Zr2FeAl3 (P63/mmc) by DFT-PBEsol (remark: not the ground state) => lattice constant a 5.215 angstrom, c 8.247 angstrom, ρ 5.458 g/cc, mean NN distance 2.680 angstrom
MnNiV2O7 (C2) by DFT (r2SCAN) (remark: not the ground state) => lattice constant a 6.347 angstrom, b lattice parameter 8.553 angstrom, c 4.975 angstrom, ρ 4.123 g/cc, mean NN distance 1.774 angstrom, β (conventional cell) 102.4 deg